Calculated properties

- formation of [Hg(NH3)5]²⁺ from [Hg(NH3)4]²⁺ and NH3 in water: ωB97M-V/C-PCM//B3LYP-D4 with no outer waters (remark: the same calculation in ωB97M-V/SMD missed its lab check) log10 K_assoc at T = 25 °C -0.8